First-principles data

crystal & symmetry & system & theory & result \\
\hline
Al₂Ru₄NbTi & P4/mmm & -2% isotropic strain within the (001) plane & vdW-DF & electronic density of states near the Fermi level (within about 0.2 eV) 0.600 states/eV per atom; ΔE vs. the undeformed cell 13.53 meV/atom; direction-averaged in-plane stress σip (positive for tension) -7.607 GPa \\
TiNbSr₂O₆ & P4/mmm & - & r²SCAN & electronic density of states near the Fermi level (within about 0.2 eV) 0.218 states/eV per atom \\
MgCu3O4 & P-43m & at 16 GPa & MS2 & electronic density of states near the Fermi level (within about 0.2 eV) 0.509 states/eV per atom; spin polarization around the Fermi energy -83.68 %; maximum local spin moment 0.648 Bohr magnetons \\
orthorhombic platinum silicide & - & +3% axial strain along [001] at fixed cross-section & GGA-PBEsol & electronic density of states near the Fermi level (within about 0.2 eV) 0.257 states/eV per atom; ΔE vs. the undeformed cell 11.80 meV/atom; uniaxial stress σ (positive in tension) 8.111 GPa \\
HgBa & Pm3̄m & +2% isotropic strain within the (001) plane & optB86b-vdW & electronic density of states near the Fermi level (within about 0.2 eV) 0.718 states/eV per atom; mean carrier speed at the Fermi energy 6.510 10⁵ m/s; direction-averaged in-plane stress σip (positive for tension) 1.070 GPa \\
MoTiTe₄ & P6̄m2 & +2.4% isotropic strain within the (0001) plane & rVV10 & electronic density of states near the Fermi level (within about 0.2 eV) 0.332 states/eV per atom; ΔE vs. the undeformed cell 10.61 meV/atom; direction-averaged in-plane stress σip (positive for tension) 2.569 GPa \\
VScLa₂ & Pmm2 & - & DFT-LDA & electronic density of states near the Fermi level (within about 0.2 eV) 1.308 states/eV per atom; mean carrier speed at the Fermi energy 2.131 10⁵ m/s; spin polarization around the Fermi energy -6.45 %; maximum local spin moment 1.813 Bohr magnetons \\
Ag₂HN & R3m & - & GGA-PBE & electronic density of states near the Fermi level (within about 0.2 eV) 0.200 states/eV per atom; mean carrier speed at the Fermi energy 2.040 10⁵ m/s \\